DFT results

Sc2Hf3Fe (P6_3/mmc, No. 194) by SOGGA → D(E) averaged from about 0.4 eV below to about 0.4 eV above E_F 1.445 states/eV per atom